Simulation summary

We ran HSE06 on r2SCAN geometries on an O atom (bonded to 1 Ga and 3 Zn at 1.86 to 2.10 Å) in amorphous GaZnO_x (Ga/Zn = 1/5) (sample 6, generated by quenching, no defect introduced) (remark: such values missed their lab check; a learned potential made the glass; the sign means little, as η is near 1) and found that its quadrupole coupling C_Q of ¹⁷O is -2.94 MHz.
We ran r²SCAN on an O atom (bonded to 3 Ga; 3.73 Å from the defect) at an O vacancy with one H 3.2 Å away (charge -1; as H on metal; the missing O was bonded to 3 Ga; the metals nearest to the vacant site are Ga at 1.6 Å, In at 1.8 Å, Ga at 2.1 Å, Ga at 3.1 Å and Ga at 3.4 Å) in amorphous In-Ga oxide (In:Ga = 1:5) (remark: such values missed their lab check; a learned potential made the glass; metals trap two of the electrons, and in HSE06 such forms are almost never as stable as charge +1) and found that its quadrupole coupling C_Q of ¹⁷O is 6.59 MHz and its field-gradient asymmetry η is 0.21.
When F on the O site adjacent to Mg on the Ti site (F_O–Mg_Ti) in tetragonal strontium titanate (space group I4/mcm) (charge 0, spin 1/2, on the O site with 4 Sr and 2 Ti at a mean 2.49 Å, about C1 symmetry, nucleus: Sr with 11 O at 2.61 to 2.92 Å and 1 F at 2.97 Å, 2.72 Å from the atom with the most spin) is calculated with PBEsol on HSE06 geometries (remark: this charge is never the stable one; some of the distortion may be the host's own; the isotropic part lacks core polarization), the isotropic ⁸⁷Sr hyperfine coupling a is 2.27 MHz and the axial ⁸⁷Sr hyperfine coupling b (A∥ = a + 2b) is -0.18 MHz.
When a Si dangling bond (backed by two C and one N) with B substituted for the Si, near the interface of nitrided SiO2 on 4H-SiC(11-20) (depth 0.7 Å in 4H-SiC, interface 1) is calculated with HISS (remark: one site in one model; shallow levels aren't counted), the stable charge across the gap of 4H-SiC is 0.00 e.
We ran LAK on r2SCAN geometries on an O atom (bonded to 2 In and 1 Ga; 3.55 Å from the defect) at an O vacancy holding one H (charge +1; as H on metal; the missing O was bonded to 2 In and 1 Ga; nearest metals Ga at 2.0 Å, In at 2.1 Å, In at 2.2 Å, In at 3.4 Å and In at 3.6 Å) in amorphous InGaO_x (In/Ga = 2/1) (remark: such values missed their lab check; a learned potential made the glass; includes a lasting rearrangement of the glass) and found that its quadrupole coupling C_Q of ¹⁷O is 4.37 MHz.
When substoichiometric polar Pca2_1 ZrO2 with uncompensated oxygen vacancies occupying 1.56% of the O sublattice (Zr32O63 supercell of a (111) film at -2% biaxial strain, uniform switching path where polar and spacer layers trade places in function) is calculated with r²SCAN (remark: not checked against measurements), the switching barrier is 29.6 meV per formula unit, the energy of the reversed state relative to the start, with the dopants left in place is 7.6 meV per formula unit and the spontaneous polarization (half the charge switched along c) is 56.3 μC/cm².
When the gas-phase oxidative addition Rh(C2H4)(acac) + N2H4 → Rh(C2H4)(acac)(NH2)2 (acac: acetylacetonate) is calculated with r2SCAN-D4//ωB97X-D3(BJ) (remark: the same calculation in ωB97M-V missed its lab check on transition metals' reaction enthalpies), the reaction enthalpy at 298 K is -153.8 kJ/mol.
We ran r²SCAN on a Zn atom (bonded to 4 O; 2.98 Å from the defect) at an O vacancy (charge 0; the missing O was bonded to 1 In, 1 Ga and 1 Zn; nearest metals Ga at 1.7 Å, Zn at 1.9 Å, In at 2.4 Å, Zn at 3.0 Å and Zn at 3.5 Å) in In-Ga-Zn oxide (amorphous, 4:2:3 metal atomic ratio) (remark: such values missed their lab check; a learned potential made the glass) and found that its quadrupole coupling C_Q of ⁶⁷Zn is 51.8 MHz and its field-gradient asymmetry η is 0.33.
When the reaction Hf(NH2)CpCl* → Hf(NH2)(Cp)* + Cl* on Hf/N-terminated HfN(100) is calculated with RPBE//rev-vdW-DF2, the activation barrier from the adsorbed reactant is 0.49 eV.
When the gas-phase oxidative-addition pathway from Pt(CH3)2(CO) + HBr to PtH(CH3)2Br(CO) is calculated with ωB97X-D3(BJ) (remark: a species has a lower, rearranged form), the Br-H distance (broken bond, in the product) is 3.80 Å, the Br-H Mayer bond order (broken bond, in the product) is 0.06, the Pt-Br distance (new bond in the product) is 2.47 Å, the Pt-Br Mayer bond order (new bond in the product) is 0.71, the Pt-H distance (new bond in the product) is 1.53 Å and the Pt-H Mayer bond order (new bond in the product) is 0.82.
We ran G0W0@ωB97X-D3(BJ)//ωB97X-D3(BJ) on gaseous MoCp2F2 (name: bis(cyclopentadienyl)difluoromolybdenum) (remark: not checked against measurements) and found that its binding energy of occupied level 13 (counted from the highest, with levels of like energy grouped) is 13.9 eV, its binding energy of occupied level 14 (counted from the highest, with levels of like energy grouped) is 14.5 eV, its binding energy of occupied level 15 (counted from the highest, with levels of like energy grouped) is 14.5 eV, its binding energy of occupied level 16 (counted from the highest, with levels of like energy grouped) is 18.1 eV, its binding energy of occupied level 17 (counted from the highest, with levels of like energy grouped) is 18.4 eV and its binding energy of occupied level 18 (counted from the highest, with levels of like energy grouped) is 18.9 eV.
When a freestanding [2-1-10]-oriented nanowire, 0.96 nm in diameter, of palladium silicide (space group P-62m) (longitudinal transport at 300 K, one 33-atom Pd22Si11 unit per period) is calculated with r²SCAN (remark: not checked against measurements; partly reconstructed from the ideal cut), the ballistic conductance is 3.35 G₀, the ballistic conductance per cross-sectional area is 0.360 ×10¹⁵ S/m², the ratio to the bulk's ballistic conductance per area is 1.01 and the ratio to the bulk's conductivity (at the same constant relaxation time) is 0.382.
When an O atom (bonded to 2 Ga and 1 Zn; 3.07 Å from the defect) at an O vacancy (charge +2; the missing O was bonded to 2 Ga and 1 Zn; nearest metals Ga at 1.8 Å, Zn at 2.3 Å, Ga at 2.4 Å, Ga at 3.1 Å and Ga at 3.1 Å) in amorphous GaZnO_x (Ga/Zn = 2/1) is calculated with r²SCAN (remark: such values missed their lab check; a learned potential made the glass), the quadrupole coupling C_Q of ¹⁷O is 4.81 MHz and the field-gradient asymmetry η is 0.34.
When the band of the rock of NH2 bonded to Si (4 modes per cell) at the reacting site before the step N-H* + Hf(NMe2)4 → N-Hf(NMe2)3* + HNMe2 on β-Si3N4(10-10) with NH2 and NH coverages of 4.5 and 4.5 nm⁻² (cell area 1.3 nm²) is calculated with rev-vdW-DF2 (remark: such values missed their lab check in r2SCAN+rVV10), the harmonic wavenumber (intensity-weighted mean) is 925 cm-1.
When the gas-phase dissociation LaCl3(NMe3) → LaCl2(NMe3) + Cl is calculated with ωB97M-V//ωB97X-D3(BJ) (remark: not checked against measurements), the bond dissociation energy at 0 K is 5.75 eV.
We ran r2SCAN + a Boltzmann size-effect model on Nb5B6 (space group Cmmm) (averaged over orientations, single crystal with fully diffuse surfaces, with the a axis shorter than b) (remark: not checked against measurements; its bulk resistivity comes from a calculation that missed its lab check) and found that its thin-film resistivity at 295 K (5 nm thick) is 24.4 μΩ cm, its thin-film resistivity at 295 K (10 nm thick) is 18.4 μΩ cm, its thin-film resistivity at 295 K (20 nm thick) is 15.2 μΩ cm and its thin-film resistivity at 295 K (50 nm thick) is 13.3 μΩ cm.
When the exchange reaction RhH2Cl(g) + AlH3(g) → RhH3(g) + AlH2Cl(g) is calculated with PBE0-D3(BJ) on a saddle from the learned potential OrbMol-v2 (remark: not checked against measurements; DFT didn't confirm this saddle), the transition-state electronic energy relative to the separated reactants (singlet path) is -200.2 kJ/mol.
When CC(O)CO(ads) → CC(C)O(ads) + O(ads) on the Ir(100) surface is calculated with r2SCAN+rVV10//rev-vdW-DF2 (remark: the same calculation in rev-vdW-DF2 missed its lab check), the activation barrier from the adsorbed reactant is 1.20 eV.
When substitutional Ru on Si sites at the (101) twin boundary in C54 TiSi2 (1.24 solute atoms nm⁻², cell setting with a shortest and c longest) is calculated with r²SCAN (remark: not checked against measurements), the segregation energy from the same sort of site in bulk TiSi2 (negative if bound) (most stable site) is -1.10 eV.
When the reaction CH3* + H* → CH4(g) (recombinative desorption) at two bonded surface atoms (In-CH3 and As-H) on otherwise bare GaAs(110) (1.35 nm² surface cell) is calculated with r2SCAN+rVV10, the C-H distance at the transition state (a bond that the reaction forms) is 1.63 Å, the In-C distance at the transition state (a bond that the reaction breaks) is 2.33 Å, the As-H distance at the transition state (a bond that the reaction breaks) is 1.80 Å and the lower bound on the transition state's imaginary frequency is 1170 cm-1.
When extra N atom at an interstitial site near the SiO2/Si3N4 interface (1.7 Å deep in the amorphous SiO2 measured from interface #1, number of Si bonds 3 for charge +1 e and 2 for charge -3 e) is calculated with HISS (remark: one site in one model; includes a wider rearrangement of the stack; the defect moves or rebonds away from this site; not converged with the cell's size; the same calculation in HSE06 missed its lab check), the transition level above valence band of amorphous Si3N4 (+1/0) is 0.22 eV.
We ran RPBE on r2SCAN geometries on Be on the vanadium site (Be_V) in vanadium aluminum carbide (space group P63/mmc) (remark: not checked against measurements) and found that its solution energy (against bulk Be and bulk V) is 1.94 eV.
We ran rev-vdW-DF2 on the reaction AlH(iPr-amd)* → Al(iPr-amd)* + H* on Al-terminated Ni2Al3(10-11) (iPr-amd: N,N'-diisopropylacetamidinate) (remark: this method missed its lab check) and found that its activation barrier from the adsorbed reactant is 0.82 eV.
We ran optB88-vdW//rev-vdW-DF2 on Co(tmeda)Cl2 adsorbed on Co/Si-terminated CoSi(100) precovered with 10.2 H per nm² (1.56 nm² cell, tmeda: tetramethylethylenediamine) (remark: the same calculation in rev-vdW-DF2 missed its lab check on clean surfaces) and found that its adsorption energy (negative if bound) is -1.36 eV and its change in adsorption energy from the clean surface (positive if weaker) is 2.30 eV.